First-principles data

Compound	Symmetry	System	Method	Remark	Result
orthorhombic SrCaBi6	Cmmm, No. 65	Cmmm atomic arrangement	GGA-PBEsol	-	density of states within about 0.4 eV of the Fermi energy 0.497 states/eV per atom; ΔE relative to the P4/mmm configuration 0.383 meV/atom
HfZrO4	P-4m2	-1.2% biaxial strain in the (001) plane	GGA-PBEsol	doubtful	reciprocal of the direction-averaged inverse hole effective mass 1.182 mₑ
WMoAs2Br2	P3m1	-2% biaxial strain in the (0001) plane	evGW0@PBEsol	-	calculated Eg (direct) 1.335 eV
SnSeTe	-	sheet, +1% biaxial strain in its plane	SCAN	doubtful	E_vac − EF 5.64 eV